Computed values

optB86b-vdW run on NiHfSc in No. 62 (remark: doubtful: it includes the strain energy of another functional's geometry) finished: heat of formation = -0.38 eV per atom
r2SCAN run on Al3Fe2Si in No. 227 finished: heat of formation = -0.26 eV per atom
HSE06 run on MgSiPAs, slab cut parallel to the (010) plane, approximately 8 Å in thickness, {110}-oriented in the parent tetragonal frame, bismuth in place of the outermost arsenic finished: electron affinity χ = 3.87 eV
HISS run on (100)-oriented Cu2La4O surface in No. 139, 4.9 Å thick film finished: near-Fermi-level density of states (DOS, window half-width ≈ 0.2 eV) = 0.998 states/eV per atom
HSEsol run on Al3AuSc2 in No. 166 finished: near-Fermi-level density of states (DOS, window half-width ≈ 0.4 eV) = 0.563 states/eV per atom
GAM run on Sc4IrCoNi2 in R-3m, (11-20) surface, 8.9 Å film (remark: doubtful: it includes the strain energy of another functional's geometry) finished: surface energy per unit area = 1.66 J m⁻²
r2SCAN run on HgAg2SiS3Se in No. 8 finished: CBM effective mass = 0.18 m_e
PET-OMAD-S (machine-learned potential) run on (100)-oriented IrV8 surface in No. 139, 4.4 Å thick film finished: surface energy per unit area = 3.06 J m⁻²
HSE06 run on SnHf2Ca3N6 in No. 12 (remark: doubtful: it includes the strain energy of another functional's geometry) finished: ΔH_mix relative to CaHfN2 (R-3m) and CaSnN2 (R-3m) = 41.73 meV/atom
HSE06 run on AgHgSBr in Pmma, P substituting for S, 1 in 8 (remark: doubtful: it includes the strain energy of another functional's geometry) finished: substitutional energy = 1.69 eV
rev-vdW-DF2 run on Ga4Au3Ba2Ge in No. 21, gallium-site cadmium (site 2 of 3), site fraction 1/12 (remark: doubtful: it includes the strain energy of another functional's geometry) finished: substitutional energy = 0.30 eV
r²SCAN+D3(BJ)-ATM run on (100)-oriented AlCu8 surface in No. 139, 7.6 Å thick film finished: calculated bandgap = 0.00 eV